DFT results

CsLaS₆Ti₂ [P6̄m2] | PBEsol | density of states within about 0.2 eV of the Fermi energy 0.284 states/eV per atom
gamma-titanium monohydride [P4₂/mmc], under 2.5 GPa | MS2 | density of states within about 0.2 eV of the Fermi energy 0.478 states/eV per atom | mean magnitude of the group velocity on the Fermi surface 2.843 10⁵ m/s
Hf₂N₅W₃ [P6̄m2] | LDA | density of states within about 0.2 eV of the Fermi energy 0.425 states/eV per atom
AsBiGaIn [Pmm2], lattice parameters set to InGaAsSb values | PBE (remark: doubtful) | density of states within about 0.2 eV of the Fermi energy 0.069 states/eV per atom
PdSn [Pnma], -2% biaxial strain in the (100) plane | LAK | density of states within about 0.2 eV of the Fermi energy 0.225 states/eV per atom
PtPdSi2 [Pmn21], +2.25% shear strain between [001] and [100] | r²SCAN+rVV10 | density of states within about 0.2 eV of the Fermi energy 0.217 states/eV per atom
awaruite (FeNi₃), (001) plane strained biaxially by +3%, remaining dimensions unchanged | LDA | density of states within about 0.2 eV of the Fermi energy 0.838 states/eV per atom | near-EF spin polarization -60.20 % | largest local spin magnetic moment μ_spin 2.821 μ_B; vs experimental value: unstrained FeNi3 (Cu3Au type (L1_2), Pm-3m): ordered moment = 2.97 μB (for Fe, 298 K, neutron diffraction and magnetization)
molybdenum phosphide [P6̄m2], under 3 GPa | PBE | density of states within about 0.2 eV of the Fermi energy 0.389 states/eV per atom | mean magnitude of the group velocity on the Fermi surface 6.227 10⁵ m/s